DFT results

bare W(110), MoCl5 adsorbed on a full inhibitor layer of ethanethiol (bound by EtSH → C2H5S* + ½ H2; 6.1 per nm²), less one molecule per cell,, 1.48 nm² cell / r2SCAN+rVV10 (remark: the inhibitors move aside, over an unknown barrier) / shortest molybdenum–tungsten distance, from the molecule to the surface: 2.68 Å / shortest chlorine–tungsten distance, from the molecule to the surface: 2.44 Å / Mo height of the precursor above the pristine layer's top heavy atom: -2.4 Å / adsorbate net charge from Bader analysis: -1.94 e